α-cristobalite SiO2(101) with a single-silanol density of 4.9 nm⁻², band of the O-H stretch of weakly hydrogen-bonded OH bonded to Si (one mode per cell) at the reacting site before the step O-SiMe3* + SiH2Cl2 → O-SiH2Cl* + SiMe3Cl (earlier: SiMe3(NMe2) binds at O-H and loses NMe2 as HNMe2), 1.6 nm² supercell by r²SCAN+rVV10 (remark: not checked against measurements) => IR intensity per cell from the dynamic dipole normal to the surface 17 km/mol
alpha-Al2O3 (space group R-3c), Hf on Al's site next to Zr on Al's site, charge -1, spin 1/2, about C1 symmetry, nucleus: Al with 6 O at 1.82 to 1.99 Å, 3.5 Å from the atom with the most spin by r²SCAN on HSE06 geometries => ²⁷Al quadrupolar coupling constant -3.92 MHz, site spin magnetisation (Voronoi-cell integration) 0.005 electrons
reaction Co(Me-amd)2* → Co(CH3NC(CH2)NCH3)(Me-amd)* + H* on Si-terminated CoSi2(111) precovered with 5.4 CH3 per nm², 1.49 nm² cell, Me-amd: N,N'-dimethylacetamidinate by harmonic transition-state theory on RPBE//rev-vdW-DF2 (remark: the surface itself rearranges; an adsorbed state may be short-lived; may be too fast, as any rise to the separated fragments isn't counted; the reactant is unbound in this method, so this means little) => log₁₀ of the forward rate constant kf (s⁻¹) at 200 °C -3.1, log₁₀ of the forward rate constant kf (s⁻¹) at 300 °C -0.4, log₁₀ of the forward rate constant kf (s⁻¹) at 400 °C 1.5
interstitial B at the coincidence interface of B20 CoSi(001) with Ta-terminated WC-type TaN(0001), 1 solute per 1.54 nm², 8:21 surface unit cell match, twist angle 0°, TaN strain -0.5% and -1.5% by PBEsol (remark: the same calculation in r2SCAN missed its lab check; an idealized interface, with no sites tried inside the TaN; the interface was relaxed in a higher electronic state; the conductor would break within itself first) => Δ(2γ_int) per solute atom in the Rice-Wang model, solute on the TaN fracture surface (negative = embrittling) 0.43 eV
Si3N4 on the polar faces of GaN, N atom (bonded to 4 Ga at 1.94 to 2.08 Å; 3.1 Å from the defect's centre; 6.0 Å into the GaN from the interface at the N face (000-1) of GaN) at an N vacancy (charge -1; 6.0 Å into the GaN from the interface at the N face (000-1) of GaN) in a stack by HSE06 (remark: one small model of the interface) => ground-state intrinsic atomic orbital (IAO) charge on the nitrogen atom -0.84 e
bare TiN(100), C atom (bonded to 3 H and B) of intact adsorbed BMe3, coverage 0.86 per nm² by r²SCAN on r²SCAN+rVV10 geometries => initial-state Bader charge of C (no core hole) -0.57 e
silver (space group Fm-3m), substitutional Pb solute on the Ag site at a coherent (111) twin boundary, bulk site taken as the zero of energy by RPBE on rescaled r²SCAN geometries (VASP) (remark: not checked against measurements) => E_site at d = 0.0 Å from the fault center (hexagonal layer) -0.016 eV, site energy ΔE in a cubic (ABC) stacking environment, 2.4 Å from the central plane of the planar defect -0.004 eV
amorphous In-Zn oxide (In:Zn = 5:1), Zn atom (bonded to 4 O; 3.56 Å from the defect) at interstitial H (charge -1; as H on metal; nearest metals In at 1.9 Å, In at 1.9 Å, In at 2.3 Å, In at 3.0 Å and Zn at 3.6 Å) by LAK on r²SCAN geometries (remark: such values missed their lab check; a learned potential made the glass; usually not the lowest form at this charge) => ⁶⁷Zn quadrupolar coupling constant C_Q 24.5 MHz
Cl-adsorbed Au(111) (θ = 6.9 Cl/nm², initially adsorbate-free surface), reaction HCl(g) → Cl(surface) + 1/2 H2(g), surface unit cell of 0.87 nm² by rev-vdW-DF2//r²SCAN+rVV10 (remark: r2SCAN+rVV10 missed its lab check; a rebuilt layer, which a real surface needn't reach) => mean reaction energy between zero coverage and this coverage -0.12 eV
InGaZnO4 (R3m) containing 1.4×10²¹ cm⁻³ of Re_In defects (11.1% of In sites), crystalline, Ga and Zn in distinct layers, ordered neutral dopants, lattice constants fixed at pristine r2SCAN values, SOC neglected by TASK on r²SCAN geometries (remark: not checked against measurements) => EF − E_CBM 1.193 eV
HfZrO4 (space group Pc), C on O's site next to La on Hf's site, polar orthorhombic phase, Hf and Zr in alternate (001) planes, charge 0, spin 1/2, on the O site with 2 Hf and 2 Zr at a mean 2.19 Å, about C1 symmetry, nucleus: O with 1 C at 1.40 Å, 1 Hf at 2.30 Å and 2 Zr at 2.30 Å, 1.4 Å from the atom with the most spin by r²SCAN on HSE06 geometries (remark: this charge is never the stable one) => ¹⁷O quadrupole coupling constant -6.99 MHz, site spin magnetisation (Voronoi-cell integration) 0.130 electrons
wurtzite AlN (space group P63mc), Sc on Al's site next to Si on Al's site, charge 0, spin 1/2, about C1 symmetry, nucleus: Al with 4 N at 1.90 to 1.94 Å, 2.94 Å from the atom with the most spin by HSE06 (remark: the isotropic part lacks core polarization) => isotropic ²⁷Al HFCC 35.4 MHz, ²⁷Al anisotropic hyperfine constant b (A∥ = a + 2b) 11.4 MHz